Calculated properties

SOGGA gives a S atom occupying a Se lattice site (S_Se) (5-fold site) in SrLuCuSe3 in Cmcm (1 in 18) a theoretical widest gap near the Fermi level of 0.969 eV and a theoretical gap between filled and empty levels of 0.969 eV.

HSE06 hybrid DFT gives K4Y2Sb2Se7I in Cm (close pair) a theoretical widest gap near the Fermi level of 1.631 eV and a theoretical gap between filled and empty levels of 1.631 eV.

HSE06 hybrid DFT predicts that a Ge atom occupying an Al lattice site (Ge_Al) in scandium aluminate perovskite (12.5% Ge) has a theoretical widest gap near the Fermi level of 4.509 eV, a theoretical gap between filled and empty levels of 1.235 eV, a net spin moment of the cell of 1 μB and a largest spin moment on one atom of 0.302 μB.

PBE0 predicts that tetragonal lead titanate has a theoretical widest gap near the Fermi level of 3.785 eV and a theoretical gap between filled and empty levels of 3.785 eV.

r2SCAN meta-GGA predicts that S substituting for Te in LaTlSeTe in R3m (7.69% S) has a theoretical widest gap near the Fermi level of 1.735 eV and a theoretical gap between filled and empty levels of 1.735 eV.

HSE06 hybrid DFT gives a La atom occupying a Sc lattice site (La_Sc) (site 2 of 2) in Y3ScO6 in R-3 (1 in 4) a theoretical widest gap near the Fermi level of 5.882 eV and a theoretical gap between filled and empty levels of 5.882 eV.

DD-r²SCANH gives neutral O in an interstitial position (O_i) in Al7As5Sb2 in I-4m2 (28-atom cell) a theoretical widest gap near the Fermi level of 1.339 eV and a theoretical gap between filled and empty levels of 1.339 eV.

r²SCAN0 predicts that Ta3Nb2V2N7 in P3m1 (remark: doubtful) has a theoretical widest gap near the Fermi level of 0.204 eV and a theoretical gap between filled and empty levels of 0.204 eV.

HSE06+D3(BJ) predicts that a Br atom occupying an O lattice site (Br_O) in AgNCO in P2_1/m (1 in 8) has a theoretical widest gap near the Fermi level of 2.561 eV, a theoretical gap between filled and empty levels of 0.701 eV, a net spin moment of the cell of 1 μB and a largest spin moment on one atom of 0.270 μB.

DSH gives Y6ScGaN8 in R-3m a theoretical widest gap near the Fermi level of 1.376 eV and a theoretical gap between filled and empty levels of 1.376 eV.

DD-PBE0 predicts that Ag substituting for Sr in SrSnO3 in R-3c (12.5% Ag) has a theoretical widest gap near the Fermi level of 3.145 eV, a theoretical gap between filled and empty levels of 0.000 eV, a net spin moment of the cell of 1 μB and a largest spin moment on one atom of 0.218 μB. Experimentally, undoped SrSnO3 (orthorhombic perovskite, Pnma) has a band gap of 4.27 eV (indirect).

HSE06 hybrid DFT predicts that Sc7InN8 in Pmmm has a theoretical widest gap near the Fermi level of 1.303 eV and a theoretical gap between filled and empty levels of 1.303 eV.